First-principles data

DFT-PBEsol run on zinc-blende InSb (space group F-43m), (110) surface, 6.9 Å film finished: surface formation energy = 0.46 J/m^2
PBE+D3 run on AgAu6 (space group C2/m, No. 12), (001) slab, 19.1 Å film (remark: doubtful: it includes the strain energy of another functional's geometry) finished: surface formation energy = 1.69 J/m^2
DFT (LDA) run on IrSi2 (space group Fm-3m, No. 225), (111) slab, 16.4 Å film (remark: doubtful: it includes the strain energy of another functional's geometry) finished: surface formation energy = 1.27 J/m^2
MACE-MPA-0 (machine-learned potential) run on AgCoCu (space group P2_1/m, No. 11), (010) slab, 5.4 Å film finished: surface formation energy = 1.16 J/m^2
DFT-PBE run on Pb2ZrTiO6 (PZT 50/50) (space group Amm2, No. 38), (010) slab, 12.0 Å film finished: surface formation energy = 0.63 J/m^2
MACE-MPA-0 (machine-learned potential) run on PtSi2Zr (space group Pmn2_1, No. 31), (100) slab, 6.1 Å film finished: surface formation energy = 1.22 J/m^2
DFT-PBEsol run on Ni3Sn (space group Pmmn), (100) surface, 10.5 Å film finished: surface formation energy = 1.69 J/m^2
rigid-ion Morse (force field) run on ordered Mg0.5Zn0.5O (space group Pmmn, No. 59), (100) slab, 6.1 Å film (remark: doubtful: the cells may differ in a second way, such as a distortion that only some of them made, so their differences needn't come from the stated change) finished: surface formation energy = 1.51 J/m^2